Computed values

Task: estimate the r2SCAN+rVV10 result for K6CoSe4 (P63mc).
Answer: magnetization M 0.0 μ_B/atom

Task: estimate the DFT (r2SCAN) result for Hf₂BSb (P6₃/mmc).
Answer: ε1 at 633 nm -3.2 and Im(ε) at 633 nm 20

Q: What does DFT (r2SCAN) give for CaIrZn (Imma)?
A: The E_f is -0.5 eV per atom.

Task: estimate the r2SCAN+rVV10 result for C₂H₅KN₃O₃PS₂ (P1̄).
Answer: energy above the convex hull 96 meV/atom, cohesive energy 4.38 eV per atom and density 1.92 g cm⁻³

Task: estimate the DFT (r2SCAN) result for CaLaMg₁₇ (R3m).
Answer: Fermi-level DOS projected onto Ca 3d orbitals (per eV per Ca atom) 0.85, Fermi-level DOS projected onto La 5d orbitals (per eV per La atom) 1.31 and Fermi-level DOS projected onto La 4f orbitals (per eV per La atom) 0.11

Q: What does r2SCAN + SOC give for Ac₂GeMoO₈ (I4̄)?
A: The spin-orbit-induced spin splitting in the valence band is 0.00 meV, the conduction-electron spin splitting is 6 meV and the SOC-induced spin-splitting parameter α (conduction band) is 0.06 eV Å.

Q: What does hybrid DFT (HSE06) give for NaPaCl₆ (R3̄)?
A: The calculated VBM–CBM gap is 4.3 eV.

Task: estimate the r2SCAN+rVV10 result for Tl6SnBr8 (R-3).
Answer: first-neighbor distance r(Sn–Br) 2.96 angstrom and first-neighbor distance r(Tl–Br) 3.24 angstrom

Task: estimate the r2SCAN+rVV10 result for Ba₅TeS₄ (C2/m).
Answer: VB1–VB2 splitting 0.18 eV

Task: estimate the DFT (r2SCAN) result for Zr₆Rh₅Zn (Immm).
Answer: Fermi-level DOS projected onto Zr 4d orbitals (per eV per Zr atom) 0.73, Fermi-level DOS projected onto Rh 4d orbitals (per eV per Rh atom) 0.45 and Fermi-level DOS projected onto Zn 3d orbitals (per eV per Zn atom) 0.014

Q: What does DFT (r2SCAN) give for La3Ga2Sn3 (Cmcm)?
A: The mean imaginary dielectric constant ε₂ due to interband transitions at wavelengths of 800 to 2500 nm is 30.

Q: What does DFT (r2SCAN) give for K₂S₃O₆ (Pnma)?
A: The incompressibility is 19 GPa.